DFT results

AlIn3Ga2Te6 (Cm) by r2SCAN => crystallographic density D_x 6.314 g/cm3, average nearest-neighbor distance 2.949 angstrom, a-axis lattice constant 14.29 angstrom, b-axis length 4.292 angstrom, c-axis lattice parameter 12.09 angstrom, ∠(a, c) of the conventional cell 115.1 °
CaMg2CdTe3Se (Immm) by PBEsol => crystallographic density D_x 5.210 g/cm3, average nearest-neighbor distance 2.844 angstrom, a-axis lattice constant 5.885 angstrom, b-axis length 6.035 angstrom, c-axis lattice parameter 11.89 angstrom, mean Se–neighbor distance (6 nearest neighbors) 2.903 angstrom
Zr4O4Te3S (Cm) by r2SCAN+D3(BJ) => crystallographic density D_x 6.198 g/cm3, average nearest-neighbor distance 2.357 angstrom, a-axis lattice constant 20.96 angstrom, b-axis length 3.609 angstrom, c-axis lattice parameter 6.258 angstrom, ∠(a, c) of the conventional cell 107.2 °
Cu2Sb2SeSTe2 (P2/m) by rev-vdW-DF2 => crystallographic density D_x 6.060 g/cm3, average nearest-neighbor distance 2.655 angstrom, a-axis lattice constant 7.179 angstrom, b-axis length 4.154 angstrom, c-axis lattice parameter 13.73 angstrom, ∠(a, c) of the conventional cell 99.65 °